Computed values

## Ga5InP3Sb3 (P3m1)
HSE06 results
second-order elastic constant C44: 33.34 GPa
Poisson's ratio (Voigt–Reuss–Hill average): 0.252
Vickers hardness (empirical model): 5.568 GPa
vL (polycrystal): 4.709 km s⁻¹
shear sound speed (polycrystalline): 2.713 km s⁻¹
elastic-constant Debye temperature TD: 304.9 K

## IrLiS2 (P6_3/mmc)
r2SCAN results
D_calc: 6.483 g/cm^3
mean nearest-neighbour distance: 2.487 Å
cell parameter a: 3.594 Å
lattice parameter c: 12.06 Å
average of the 6 shortest interatomic distances from the Li site: 2.756 Å

## RhCuMo2 (P4/mmm)
LDA results
electronic density of states near the Fermi level (within about 0.2 eV): 1.021 states/eV per atom
average band velocity magnitude at EF: 3.538 10⁵ m/s

## PoAlGaTe4 (I-4)
HSE06 results
calculated smallest direct gap: 2.207 eV

## BeLiP (R-3m)
PBEsol+D3(BJ) results
second-order elastic constant C13: 29.98 GPa
second-order elastic constant C33: 141.0 GPa
second-order elastic constant C44: 48.08 GPa
Poisson's ratio (Voigt–Reuss–Hill average): 0.197
vL (polycrystal): 8.666 km s⁻¹
shear sound speed (polycrystalline): 5.324 km s⁻¹

## In4BNP4 (R3m)
r2SCAN results
mean atomic volume: 20.8 Å³ per atom

## Pb2SiGe2C (P3m1)
r2SCAN results
remark: doubtful: two programs disagree under PBEsol
E_mix (ref. Pb2SiGe3 and Pb2SiC3, both P3m1): 66.04 meV/atom

## P2Se3 (P-3m1)
rev-vdW-DF2 results
second-order elastic constant C33: 50.24 GPa
second-order elastic constant C44: 10.55 GPa
Poisson's ratio (Voigt–Reuss–Hill average): 0.268

## CuCoHf2Ge2 (P3m1)
LDA results
electronic density of states near the Fermi level (within about 0.2 eV): 0.247 states/eV per atom

## LaMn2Sb2 (P-3m1)
PBEsol results
softest optical mode frequency at q = 0 (negative if unstable): 74.64 cm-1

## NbHfZr2Se8 (C2/m), +2% biaxial strain in (100), no Poisson relaxation
rVV10 results
softest optical mode frequency at q = 0 (negative if unstable): 51.16 cm-1

## CuAgSb (F-43m)
HSE06 results
bulk modulus B: 81 GPa

## TiZn6O8 (Fm-3m), +0.75% [111] uniaxial strain
HSE06 results
calculated smallest direct gap: 3.279 eV

## CaPd2P4 (I4/mmm)
revTPSS results
remark: doubtful: it includes the strain energy of another functional's geometry
E_f: -0.51 eV per atom

## Sc4ZrO4 (I4/m)
LAK results
calculated VBM–CBM gap: 0.00 eV

## Cd4BeSe5 (I-4), at the lattice parameters of BeHg4Se5
PBEsol results
calculated VBM–CBM gap: 0.90 eV